r2SCAN gives Sr₂Ni₃RhSn₄ in P4̄m2 a Ni 3d orbital occupancy per atom of 9.0, an occupied Ni 3d band center relative to the Fermi level of -1.66 eV, a Rh 4d orbital occupancy per atom of 8.6, an occupied Rh 4d band center relative to the Fermi level of -2.39 eV, a Sn 5s orbital occupancy per atom of 1.5 and an occupied Sn 5s band center relative to the Fermi level of -7.61 eV.